Within HSE06 on r2SCAN geometries, an O atom (bonded to 1 In, 1 Ga and 2 Zn; to 1 In, 1 Ga and 1 Zn without the defect; 3.53 Å from the defect) at an O vacancy (charge 0; the missing O was bonded to 2 In and 1 Ga; nearest metals In at 1.9 Å, In at 1.9 Å, Ga at 3.0 Å, In at 3.1 Å and Ga at 3.5 Å) in non-crystalline InGaZnO$_{4}$ (remark: such values missed their lab check; a learned potential made the glass) is found to have a NQCC C_Q for ¹⁷O of 3.68 MHz.
Within HSE06 hybrid DFT, the $\mathrm{P_{Si}}$–$\mathrm{V_{Si}}$ pair in 4H-silicon carbide (4H polytype, charge 0, spin 3/2, on the hexagonal site of Si and the quasi-cubic site of Si, about Cs symmetry, nucleus: Si with 4 C at 1.84 to 1.91 Å, 1.84 Å from the atom with the most spin, mean of 2 alike) (remark: the isotropic part lacks core polarization) is found to have a Si-29 contact hyperfine constant of 10.2 MHz and an anisotropic part b of the silicon-29 hyperfine interaction (where A∥ = a + 2b) of -0.25 MHz.